DFT results

Task: estimate the r2SCAN meta-GGA result for rhombohedral Cs2B12Cl12 (R-3, no. 148).
Answer: rms displacement along one axis at 0 K (Cs) 0.058 Å, rms displacement along one axis at 0 K (B) 0.060 Å and rms displacement along one axis at 0 K (Cl) 0.068 Å

Task: estimate the r2SCAN+U result for rhombohedral NiIn2GeO6 (R3, no. 146).
Answer: isochoric specific heat at 298 K 0.416 J/(g K)

Q: What does r2SCAN+rVV10 give for tetragonal BaSi2As2 (P4_2mc, no. 105)?
A: The energy above hull is 1 meV/atom, the cohesive energy is 4.26 eV/atom and the density is 4.57 g/cm³.

Q: What does r2SCAN+SOC give for holes in trigonal BaSrAg2As2 (P-3m1, no. 164) (remark: The undoped crystal's own electrons and holes change the coefficient by 10 μV/K or more up to 10¹⁸ per cm³ at 600 K and up to 10¹⁹ at 900 K, and the second set's often at heavier doping and lower temperature too. Those values hang on the gap, and on giving electrons and holes the same relaxation time. r2SCAN usually makes a gap too narrow. HSE06 gives these bands a gap of 0.52 eV)?
A: The Seebeck coefficient at 900 K (doping 1e+18 per cm³) is 99 μV/K, the Seebeck coefficient at 900 K (doping 1e+19 per cm³) is 208 μV/K and the Seebeck coefficient at 900 K (doping 1e+20 per cm³) is 148 μV/K.